DFT results

Calculations on the added Co atom (originally bonded to 4 Cl) carrying 1 I (the surface has 1 Cl fewer) on CoCl2(10-14) with one added CoCl2 unit (1.49 nm² cell) with r2SCAN+rVV10 yield a net Bader charge on the Co atom of 0.98 e, an outward relaxation of the Co atom of 0.23 Å, a shortest cobalt–surface bond length of 2.19 Å and a number of remaining Co–surface bonds of 3.